Calculations on Mg at the Pb position (Mg_Pb) in galena (lead sulfide) (1 in 16) with SevenNet-0 (machine-learned potential) yield a substitution energy of -1.3 eV.

With HSE06, we obtain for Sr2In2O5 (space group C2/m) a shortest distance between two atoms of 2.124 Å.

Calculations on the (10-11) surface of PbMn2Cl6 (space group P-31m) (12.4 Å film) with PBEsol yield an ionization potential of 5.8 eV.

With vdW-DF2, we obtain for the (10-10) surface of NiSn (space group P63/mmc) (13.6 Å film) a calculated band gap of 0.0 eV.

With r2SCAN, we obtain for TiRh3In2 (space group Cmmm) a volume of 16 Å³ per atom.

Calculations on the (11-20) surface of FeCo3 (space group R-3m) (3.7 Å film) with SevenNet-0 (machine-learned potential) yield a surface energy of 2.4 J/m².

Calculations on WPt8 (space group I4/mmm) with PBEsol (remark: without LO-TO splitting) yield a highest zone-center phonon frequency of 185 cm⁻¹.

Calculations on AgZn2GaSe4 (space group Fmm2) with PET-MAD-S 1.6 (machine-learned potential) yield a volume of 24 Å³ per atom.

With MACE-MPA-0 (machine-learned potential), we obtain for a neutral Sc-on-Ba antisite in Ba2ScHfO6 (space group Fm-3m) (30-atom cell, from the pure elements) a formation energy of -2.2 eV.

Calculations on CaMgGa3(100) surface (space group I-4m2) (4.2 Å film) with AM05 yield a work function of 2.9 eV.

Calculations on a neutral native Sr interstitial (Sr_i) in Sr2IrPt3Ge4 (space group P-4m2) (30-atom cell) with r2SCAN yield a density of states within about 0.4 eV of the Fermi level of 0.375 states/eV per atom.

With HISS, we obtain for Ta4IrCo (space group P4/mcc) a density of states within about 0.4 eV of the Fermi level of 0.626 states/eV per atom.